Computed values

At the GGA-PBE level, neutral interstitial phosphorus (P_i) in antifluorite diiridium phosphide (supercell of 24 atoms, under phosphorus-rich conditions) shows a defect formation enthalpy ΔH_f of 1.9 eV.

According to AM05, the neutral aluminum vacancy (VAl) (next to 3 Al, 3 Cu, 2 Ni and 3 Pt) in PtNiCuAl2 [P3m1] (vs. pure elements, 30 atoms/cell) (remark: doubtful: it includes the strain energy of another functional's geometry) has a defect formation enthalpy ΔH_f of 3.2 eV.

According to MACE-MPA-0 (machine-learned potential), the neutral gallium vacancy (VGa) (6-fold site) in GaAlO3 [P1] (vs. pure elements, 30 atoms/cell) has a defect formation enthalpy ΔH_f of 9.6 eV.

At the LAK level, a neutral bismuth-on-antimony antisite (BiSb) in a sheet of SnBiSbTe4 (vs. pure elements, 28 atoms/cell) (remark: doubtful: it includes the strain energy of another functional's geometry) shows a defect formation enthalpy ΔH_f of -0.2 eV.

At the GGA-PBE level, the neutral aluminum vacancy (VAl) (site 2 of 6) in Ta2WMoAl12 [Pmmm] (vs. pure elements, 32 atoms/cell) (remark: doubtful: it includes the strain energy of another functional's geometry) shows a defect formation enthalpy ΔH_f of 0.9 eV.

At the PET-OMat-S (machine-learned potential) level, neutral interstitial arsenic (As_i) in Ga2Al3As3Sb2 [P1] (vs. pure elements, 30 atoms/cell) shows a defect formation enthalpy ΔH_f of 2.2 eV.

At the GGA-PBEsol level, the neutral cobalt vacancy (VCo) in KCoMnAs2 [I-4m2] (vs. pure elements, 25 atoms/cell) (remark: doubtful) shows a defect formation enthalpy ΔH_f of 1.4 eV.

At the MACE-MPA-0 (machine-learned potential) level, a neutral hydrogen interstitial (H_i) in K2TaNbO6 [P4/mmm] (vs. pure elements, 30 atoms/cell) shows a defect formation enthalpy ΔH_f of 2.6 eV.

According to MS2, the neutral silicon vacancy (VSi) (site 1 of 4) in Ge2Si [Pm] (supercell of 24 atoms, under silicon-rich conditions) (remark: doubtful: it includes the strain energy of another functional's geometry) has a defect formation enthalpy ΔH_f of 3.0 eV.

According to PET-OMAD-S (machine-learned potential), the neutral aluminum vacancy (VAl) (next to 8 Al, 2 Nb and 2 Ti) in TiNbAl6 [C2/m] (vs. pure elements, 24 atoms/cell) has a defect formation enthalpy ΔH_f of 2.2 eV.

According to GGA-PBEsol, a neutral scandium-on-indium antisite (ScIn) in YScInN3 [Imm2] (vs. pure elements, 30 atoms/cell) has a defect formation enthalpy ΔH_f of -4.4 eV.

At the MACE-MPA-0 (machine-learned potential) level, a neutral Sb-on-Se antisite (next to 1 Bi and 5 Sb) in a sheet of BiSb3Se2Te4 (20-atom cell, from the pure elements) shows a defect formation enthalpy ΔH_f of 1.2 eV.

At the PET-OMat-S (machine-learned potential) level, a neutral copper interstitial (Cu_i) in Si4CGe3 [Cm] (vs. pure elements, 32 atoms/cell) shows a defect formation enthalpy ΔH_f of 0.4 eV.

According to r²SCAN, a neutral N vacancy in Al6C3N2 [R-3m] (33-atom cell, from the pure elements) (remark: doubtful: it includes the strain energy of another functional's geometry) has a defect formation enthalpy ΔH_f of 5.0 eV.

At the r²SCAN level, the neutral oxygen vacancy (VO) (next to 1 Cu and 3 Sc) in ScCu2AlO4 [P-3m1] (vs. pure elements, 32 atoms/cell) shows a defect formation enthalpy ΔH_f of 5.9 eV.

According to SevenNet-0 (machine-learned potential), the neutral tin vacancy (VSn) in SnSi7 [P3m1] (supercell of 32 atoms, under tin-rich conditions) has a defect formation enthalpy ΔH_f of 1.3 eV.